formula & case & functional & remark & ⁶⁷Zn C_Q [MHz] & electric field gradient asymmetry parameter \\
\hline
amorphous oxide of Ga and Zn in the atomic ratio 1:5 & Zn atom (with a share of the trapped electrons; neighbours O at 1.94, 2.00 and 2.16 Å; nearest metal Zn at 2.54 Å; 3.7 Å from the defect) at interstitial H (charge -1; as a hydroxyl; nearest metals Zn at 2.4 Å, Zn at 2.4 Å, Zn at 2.6 Å, Zn at 2.6 Å and Zn at 3.3 Å) & r2SCAN meta-GGA & such values missed their lab check; a learned potential made the glass; it may ionize in a larger cell; metals trap two of the electrons, and in HSE06 such forms are almost never as stable as charge +1; includes a lasting rearrangement of the glass & 18.5 & 0.87 \\